First-principles data

compound	space group	system	method	remark	result	experimental value
ordered Ga0.25Al0.75P0.25As0.75	Amm2, no. 38	neutral Ga antisite on the P site (Ga(P)), 64-atom cell	hybrid DFT (HSE06)	doubtful	calculated largest energy gap near the Fermi level 0.602 eV	-
Hg3Zn2S5	Cm	-	hybrid DFT (HSE06)	-	calculated largest energy gap near the Fermi level 0.870 eV; calculated energy of the lowest unoccupied state relative to the highest occupied state 0.870 eV	-
ScGa3Al2N6	P-4m2, no. 115	substitutional Ge impurity at the Ga site (Ge(Ga)) (site 1 of 2), 1 in 12	DFT (LDA)	-	calculated largest energy gap near the Fermi level 2.216 eV; calculated energy of the lowest unoccupied state relative to the highest occupied state 0.000 eV	-
SrBi2O6	P-31m, no. 162	substitutional Au impurity at the Bi site (Au(Bi)), 1 in 6	evGW@r2SCAN	-	calculated largest energy gap near the Fermi level 3.667 eV; calculated energy of the lowest unoccupied state relative to the highest occupied state 3.667 eV	undoped SrBi2O6 (P-31m): optical gap = 1.93 eV (diffuse reflectance)
Sc3PdAg3O8	C2/m	-	GW (G0W0@r2SCAN)	-	calculated largest energy gap near the Fermi level 2.510 eV; calculated energy of the lowest unoccupied state relative to the highest occupied state 2.510 eV	-
MgPt3O8	R-3m, no. 166	-	B3LYP	-	calculated largest energy gap near the Fermi level 2.177 eV; calculated energy of the lowest unoccupied state relative to the highest occupied state 0.291 eV	-
K2Li2PbO4	C2/m, no. 12	-	hybrid DFT (HSE06)	-	calculated largest energy gap near the Fermi level 3.020 eV; calculated energy of the lowest unoccupied state relative to the highest occupied state 3.020 eV	-
ordered Hg0.5Zn0.5C2N2S2	P1, no. 1	substitutional P impurity at the S site (P(S)), 1 in 8	hybrid DFT (HSE06)	doubtful	calculated largest energy gap near the Fermi level 1.929 eV	-
Ba2CN2Br2	C2/m, no. 12	substitutional Se impurity at the Br site (Se(Br)), 1 in 8	TM	-	calculated largest energy gap near the Fermi level 3.345 eV; calculated energy of the lowest unoccupied state relative to the highest occupied state 0.172 eV	-
SiO2	P1, no. 1	substitutional Au impurity at the Si site (Au(Si)) (site 2 of 4), 1 in 8	DFT (LDA)	-	calculated largest energy gap near the Fermi level 3.084 eV; calculated energy of the lowest unoccupied state relative to the highest occupied state 0.393 eV	undoped SiO2 (phase not stated): band gap = 9.0 eV (indirect)
PbCl2-type CaF2	-	neutral H interstitial (H(i)), 24-atom cell	DFT (LDA)	doubtful	calculated largest energy gap near the Fermi level 2.820 eV	undoped CaF2 (Fm-3m): band gap = 12.5 eV
Pb5CdSe3Te3	P3m1, no. 156	-	DFT-PBEsol	-	calculated largest energy gap near the Fermi level 0.447 eV; calculated energy of the lowest unoccupied state relative to the highest occupied state 0.447 eV	-